formula, symmetry, system, theory, remark, result
TiSe2, -, "point defect Vac_Ti× in a sheet, 36-atom supercell", GFN1-xTB (tight binding), -, theoretical gap between the highest occupied and lowest unoccupied levels 0.000 eV
MgZnO2, P-6m2, "point defect N_O (next to 3 Mg and 2 Zn), 1 out of 16", PBE0, -, theoretical gap between the highest occupied and lowest unoccupied levels 2.122 eV; total magnetic moment per cell 1 Bohr magnetons; largest atomic spin magnetic moment 0.389 Bohr magnetons
W4S3Se5, Pm, "point defect S_W× (site 2 of 4), 24-atom supercell", PBEsol0, -, theoretical gap between the highest occupied and lowest unoccupied levels 0.985 eV
Si4Ge3Sn, P3m1, -, GFN1-xTB (tight binding), -, theoretical gap between the highest occupied and lowest unoccupied levels 0.000 eV
SiO2, C2, "point defect As_O (site 3 of 5), 1 out of 16", PBE0, -, theoretical gap between the highest occupied and lowest unoccupied levels 3.230 eV; total magnetic moment per cell 1 Bohr magnetons; largest atomic spin magnetic moment 0.413 Bohr magnetons
GeS, R3m, "neutral Cu interstitial, 32-atom cell", optB88-vdW, -, theoretical gap between the highest occupied and lowest unoccupied levels 0.000 eV
CrVO4-type FeVO4, -, "point defect Mo_V, 1 out of 6", DFT-PBE, not the ground state, theoretical gap between the highest occupied and lowest unoccupied levels 0.000 eV
Ge3Si3N8, Pm, "point defect C_N (site 1 of 8), 1 out of 16", DFT-PBE, doubtful, theoretical gap between the highest occupied and lowest unoccupied levels 0.695 eV
Ga4Te3Se, P3m1, "point defect Vac_Ga× (site 2 of 4), 32-atom supercell", PBE+D3(BJ), -, theoretical gap between the highest occupied and lowest unoccupied levels 0.000 eV
TiSn2S3Se3, P3m1, "point defect Bi_Sn (site 2 of 2), 1 out of 8", hybrid DFT (HSE06), "doubtful: the step to a band edge, which was taken from another method's bands, may not hold here", theoretical gap between the highest occupied and lowest unoccupied levels 0.000 eV
Mo2SSe2Te, P3m1, "point defect Bi_Te, 1 out of 4", vdW-DF-cx, -, theoretical gap between the highest occupied and lowest unoccupied levels 0.000 eV
NbN, I41md, "neutral Nb vacancy, 36-atom cell", hybrid DFT (HSE06), "doubtful: the moment doesn't fit the electron count, so bands are partly filled on this k-mesh", theoretical gap between the highest occupied and lowest unoccupied levels 0.000 eV; total magnetic moment per cell 1.25 Bohr magnetons; largest atomic spin magnetic moment 0.147 Bohr magnetons
Bi2OS2, -, "point defect Sn_Bi (4-fold site) in a sheet, 1 out of 8", HSE03, -, theoretical gap between the highest occupied and lowest unoccupied levels 0.000 eV
GaAl7N8, Cm, "point defect Si_N (site 4 of 8), dopant: Si, 6.25%", RPBE+D3, -, theoretical gap between the highest occupied and lowest unoccupied levels 0.000 eV
Hf2Zr2SnS10, P-3m1, "point defect Zr_Hf×, 45-atom supercell", HSE06@PBE, -, theoretical gap between the highest occupied and lowest unoccupied levels 1.692 eV
TiSnS3Se, P3m1, "neutral Se-on-S antisite (site 1 of 6), 36-atom cell", rVV10, -, theoretical gap between the highest occupied and lowest unoccupied levels 0.019 eV
In2Al3As5, C2, "point defect Vac_As× (site 3 of 3), 40-atom supercell", PBE0, -, theoretical gap between the highest occupied and lowest unoccupied levels 1.374 eV
SnGe2Si3N8, Pm, "point defect Vac_Si× (site 1 of 3), 28-atom supercell", DFT (LDA), -, theoretical gap between the highest occupied and lowest unoccupied levels 0.100 eV
In2Al3Sb5, R3m, "Si substituting for In (site 1 of 2), 25% Si", DFT-PBE, -, theoretical gap between the highest occupied and lowest unoccupied levels 0.000 eV
Bi4S3Te3, P-1, "point defect Vac_Bi× (site 1 of 2), 30-atom supercell", HSE03, -, theoretical gap between the highest occupied and lowest unoccupied levels 0.344 eV; total magnetic moment per cell 1 Bohr magnetons; largest atomic spin magnetic moment 0.293 Bohr magnetons
CdHgSSe, P3m1, "point defect Sb_Se, 1 out of 9", DFT-PBEsol, -, theoretical gap between the highest occupied and lowest unoccupied levels 0.000 eV
AgCuIn2S4, I-4, "neutral Ag-on-Cu antisite, 32-atom cell", PBE+D3(BJ), -, theoretical gap between the highest occupied and lowest unoccupied levels 0.084 eV
hexagonal diamond Si, P63/mmc, "neutral H interstitial, 36-atom cell", DFT-PBE, -, theoretical gap between the highest occupied and lowest unoccupied levels 0.000 eV
SnSi7C8, Pm, "point defect Vac_Si× (site 7 of 7), 32-atom supercell", hybrid DFT (HSE06), -, theoretical gap between the highest occupied and lowest unoccupied levels 0.838 eV